Calculated properties

Mo$_{3}$Rb$_{2}$As$_{3}$ (space group P-6m2), K at the Rb position (site 1 of 2), site fraction 1/8
functional: HSE06
energy of substitution: 0.1 eV

ordered Hf1.5Ti1.5WSi4 (space group No. 6), In_Si center (site 8 of 8), 1 out of 16
functional: HSE06
energy of substitution: 1.5 eV